DFT results

When lanthanum aluminate (Imma) (T = 600 K) is calculated with r²SCAN, the lattice thermal conductivity within one 100 nm grain (a) is 5.5 W/(m K), the lattice thermal conductivity within one 100 nm grain (b) is 4.9 W/(m K) and the lattice thermal conductivity within one 100 nm grain (c) is 5.2 W/(m K). When Ba2Cu2NiF12 (P-1) is calculated with r²SCAN+U, the isochoric specific heat at 298 K is 0.527 J/(g K).